Computed values

OFR2 run on Nb₂Ga₃Pd₃ (C222) (remark: doubtful: the cell and its end members may not have kept one structure) finished: energy of mixing ΔE_mix (reference states: NbPd₃ and NbGa₃, both in space group I4/mmm) = 93.29 meV atom⁻¹